Calculated properties

We ran binary-encounter-Bethe (BEB) theory on Hartree-Fock orbitals with an ωB97M-V threshold on gaseous BF3(SMe2) (name: (dimethyl sulfide)trifluoroboron) (remark: not checked against measurements) and found that its electron-impact total ionization cross section (TICS) at 12 eV is 0.192 Å², its electron-impact total ionization cross section (TICS) at 15 eV is 0.689 Å², its electron-impact total ionization cross section (TICS) at 20 eV is 2.48 Å², its electron-impact total ionization cross section (TICS) at 30 eV is 6.49 Å², its electron-impact total ionization cross section (TICS) at 50 eV is 10.6 Å² and its electron-impact total ionization cross section (TICS) at 70 eV is 12.0 Å².
When the gas-phase dissociative electron attachment e⁻ + Ru(allyl)I(CO)2 → Ru(allyl)I(CO)⁻ + CO is calculated with B2GP-PLYP-D3(BJ)//ωB97X-D3(BJ) (remark: not checked against measurements), the thermochemical threshold at 0 K is -0.48 eV.
We ran HSE06 ΔSCF on r2SCAN geometries on the N-H pair (N_As–H_i) in zincblende gallium monoarsenide (charge +1, atom: N with 1 H at 1.03 Å and 3 Ga at 2.07 Å, part of the defect) (remark: such values missed their lab check; one k-point can split like atoms by about 0.3 eV) and found that its N 1s core-level shift with respect to N_As in the 0 charge state is 0.80 eV.
When a Re-on-Hf substitution in monoclinic hafnium(IV) oxide (P21/c, No. 14) is calculated with DFT-r2SCAN (remark: the spin is unsure), the m_loc(Re), q = +2, PAW-sphere projection is 0.82 μB, the m_loc(Re), q = +1, PAW-sphere projection is 1.62 μB, the m_loc(Re), q = 0, PAW-sphere projection is 2.50 μB and the m_loc(Re), q = -1, PAW-sphere projection is 1.74 μB.
When the loss of I⁻ from SnCl2I2 on gas-phase electron attachment to leave neutral SnCl2I is calculated with r2SCAN-D4//ωB97X-D3(BJ) (remark: not checked against measurements), the thermochemical threshold at 0 K is -0.74 eV.
When one Zn atom on free-standing monolayer 1H-WS2 with a vacancy of one W and all its six S neighbours is calculated with HSE06+rVV10 on r2SCAN+rVV10 geometries (remark: the same calculation in r2SCAN+rVV10 missed its lab check; the empty opening is metastable), the binding energy at the global-minimum site with respect to the free atom, positive if bound is 4.20 eV and the energy at the most stable site relative to an adatom on the pristine sheet is -4.01 eV.
When Cu self-diffusion along the coincidence interface of Cu(111) with N-terminated TiN(111) (4:3 supercell match, relative rotation 30°, with the strain (-2.4% and -2.4%) applied to TiN) is calculated with RPBE (remark: the same calculation in r2SCAN missed its lab check; an idealized interface; may depend on the cell's width), the [-101] diffusion activation energy, migration plus any defect formation is 0.51 eV, the [1-21] diffusion activation energy, migration plus any defect formation is 0.51 eV and the change in diffusion activation energy from bulk to boundary (direction of lowest activation energy) is -1.18 eV.
We ran ωB97M-V//ωB97X-D3(BJ) on the gas-phase dissociation nBu⁺ (rearranged) → nPr + CH2⁺ (parent molecule: butyl radical) (remark: not checked against measurements) and found that its dissociation energy (T = 0 K) is 7.53 eV.
When the gas-phase reaction Pt(MeCp)Me3 + H2 → Pt(MeCp)HMe2 + CH4 is calculated with r2SCAN-D4//PBE0-D3(BJ) (remark: not checked against measurements), the enthalpy change of the reaction at 298 K is -70.1 kJ mol⁻¹.
When a substitutional nitrogen impurity (N_O) in an amorphous oxide of In and Ga in the atomic ratio 1:1 (O site originally coordinated by Ga (1.83 Å) and two In (2.11 and 2.16 Å)) is calculated with DFT-HSE06 (remark: a learned potential made the glass; not checked against measurements, and a related check on crystals missed; one site in one model), the energy of reaction of ½N2 with the oxygen vacancy of charge 0 to give a filled site of charge -1 (Fermi level at the bottom of the conduction band, negative if energetically favourable) is -0.07 eV and the energy of reaction of ½N2 with the oxygen vacancy of charge +2 to give a filled site of charge -1 (Fermi level at the bottom of the conduction band, negative if energetically favourable) is -0.86 eV.
We ran rev-vdW-DF2 on S site substituted by O2 in free-standing 2D 1T-SnS2 (remark: a lower bound, as the guest's own compounds aren't counted; not checked against measurements) and found that its defect formation energy in the neutral charge state, Sn-rich limit, O2 gas as the O reservoir is -3.07 eV and its defect formation energy in the neutral charge state, S-rich limit, O2 gas as the O reservoir is -2.52 eV.
When the Mn_Cu-N_i pair in cubic copper (Fm-3m, No. 225) (supercell size: 108 sites) is calculated with DFT-r2SCAN, the distance between the manganese and nitrogen atoms in the most energetically favorable arrangement found is 1.85 Å.
When Y-substituted SrTiO3 perovskite (2 Y replacing Sr, 1 Sr vacancy, 4-f.u. cell) (most stable configuration found, stress-free, Pm symmetry, pseudocubic setting (a ≤ b ≤ c)) is calculated with DFT-PBEsol (remark: the same calculation in r2SCAN+rVV10 missed its lab check; the cell is polar, so this may be a frozen ferroelectric's response; omits the quantum motion that keeps real SrTiO3 non-polar), the ω_soft (E ∥ a) is 102 cm-1, the b-axis soft-mode frequency is 280 cm-1, the soft-mode wavenumber along c is 129 cm-1, the ratio of the soft-mode dielectric strength to the ionic permittivity along a is 0.15, the relative contribution of the soft mode to the lattice dielectric constant along b is 0.28 and the Δε_soft/ε_ion along c is 0.38.
When one H2O molecule in Si4O5N2 (amorphous) (at rest in the lowest-energy site of one cell, centered 2.3 Å from the nearest atom of the pristine glass, shortest contact H–O 1.82 Å) is calculated with r2SCAN+rVV10 (remark: a learned potential made the glass; for the intact gas, which may also react with the glass), the net Bader charge on the molecule is 0.01 e, the maximum bond length in the molecule is 0.984 Å, the largest shift in position of a host atom is 0.21 Å and the E_strain (glass) is 0.63 eV.
When a C-on-B substitution in h-boron nitride (at the measured lattice, charge 0, spin 1/2, about C3v symmetry, nucleus: C with 3 N at 1.41 Å, part of the defect and with the most spin) is calculated with r2SCAN on HSE06 geometries (remark: in a test radical the isotropic part was over 25% off the all-electron value), the A_iso(¹³C) is 158 MHz and the dipolar part of the ¹³C hyperfine interaction, (A∥ − A_iso)/2 is 72.1 MHz.
We ran ωB97M-V//ωB97X-D3(BJ) on the gas-phase dissociation HfCpH⁻ → HfH + Cp⁻ (remark: not checked against measurements) and found that its dissociation energy (T = 0 K) is 3.06 eV.